a short-circuited Mo(110)/HfO2(001)/Mo(110) capacitor with a polar Pca2_1 film (8 cation planes thick, bcc Mo strained to fit the film, abrupt single-domain model, polarization counted from cubic fluorite, with 1/2 H added for each outermost cation at its top interface, polarized toward the top interface, planes counted from the interface that the polarization points away from) was studied in r2SCAN+rVV10 (remark: not checked against measurements), where its cation–anion polar displacement along the film normal in cation plane 2 equals 0.28 angstrom, its cation–anion polar displacement along the film normal in cation plane 3 equals 0.30 angstrom, its cation–anion polar displacement along the film normal in cation plane 4 equals 0.30 angstrom, its cation–anion polar displacement along the film normal in cation plane 5 equals 0.30 angstrom, its cation–anion polar displacement along the film normal in cation plane 6 equals 0.30 angstrom and its cation–anion polar displacement along the film normal in cation plane 7 equals 0.31 angstrom. a short-circuited Au(111)/Hf0.5Zr0.5O2(001)/Au(111) capacitor with a polar Pca2_1 film (8 cation planes thick, ordered alloy, fcc Au strained to fit the film, abrupt single-domain model, polarization counted from cubic fluorite, polarized from bottom to top, with one O moved from the film's outermost layer into the electrode at the bottom interface, one per 79 Å², neutral cell, planes counted from the interface that the polarization points away from) was studied in r2SCAN+rVV10 (remark: not checked against measurements; an electrode reconstructed), where its cation–anion polar displacement along the film normal in cation plane 2 equals 0.42 angstrom, its cation–anion polar displacement along the film normal in cation plane 3 equals 0.38 angstrom, its cation–anion polar displacement along the film normal in cation plane 4 equals 0.35 angstrom, its cation–anion polar displacement along the film normal in cation plane 5 equals 0.36 angstrom, its cation–anion polar displacement along the film normal in cation plane 6 equals 0.37 angstrom and its cation–anion polar displacement along the film normal in cation plane 7 equals 0.40 angstrom. a shorted capacitor of polar (Pca21) Hf0.5Zr0.5O2 (001) on Ti-ended TiN(111) and under Mo(110) (8 cation planes thick, ordered alloy, rock-salt TiN and bcc Mo strained to fit the film, abrupt single-domain model, polarization counted from cubic fluorite, polarized away from the top interface, planes counted from the interface that the polarization points away from) was studied in r2SCAN+rVV10 (remark: not checked against measurements; the film became distorted at an interface), where its cation–anion polar displacement along the film normal in cation plane 2 equals 0.22 angstrom, its cation–anion polar displacement along the film normal in cation plane 3 equals 0.24 angstrom, its cation–anion polar displacement along the film normal in cation plane 4 equals 0.24 angstrom, its cation–anion polar displacement along the film normal in cation plane 5 equals 0.24 angstrom, its cation–anion polar displacement along the film normal in cation plane 6 equals 0.24 angstrom and its cation–anion polar displacement along the film normal in cation plane 7 equals 0.16 angstrom.